According to r2SCAN, C on the Si site at the (101) twin boundary in C54 TiSi2 (one impurity atom per 0.80 nm², a being the shortest cell edge and c the longest) (remark: not checked against measurements; the solute relaxes over 1 Å off that site) has a segregation energy from its most stable form, off the lattice sites beside an empty Si site, in bulk TiSi2 (negative if bound) (most stable site) of -1.58 eV.